DFT results

Crystal & Symmetry & Method & Remark & Formation enthalpy [eV/atom] & experimental value \\
\hline
WMo$_3$SeTe$_7$ & Pm & r²SCAN+rVV10 & doubtful: it includes the strain energy of another functional's geometry & -0.27 & - \\
PbGeSbAs & R3m & r²SCAN & doubtful: it includes the strain energy of another functional's geometry & 0.10 & - \\
LuGaAlN$_3$ & Imm2 & MACE-MPA-0 (machine-learned potential) & - & -0.98 & - \\
Ir$_4$CdAlB$_4$ & C2/m & PET-MAD-S 1.6 (machine-learned potential) & - & -0.34 & - \\
HgSO4 & F-43m & PBEsol & - & -0.93 & HgSO4 (orthorhombic, Pmn21): formation enthalpy -704.2 kJ/mol (298 K) \\
Pb$_3$SeTe$_2$ & C2/m & PET-OMat-S (machine-learned potential) & - & -0.46 & - \\
TlSe-type In$_{0.5}$Ga$_{0.5}$Se & I4/mcm & LDA & - & -0.47 & - \\
AlVO3 & Pm-3m & r²SCAN & - & -2.16 & - \\
LuAlS3 & C2/m & PBE & - & -1.45 & - \\
Ag$_6$SnSb & Pmm2 & PBE & - & 0.00 & - \\
HgInGaSe$_4$ & Aem2 & PET-OMat-S (machine-learned potential) & - & -0.46 & - \\
LiGdS$_2$O$_8$ & P$\bar{4}$n2 & PBE+U & - & -2.40 & - \\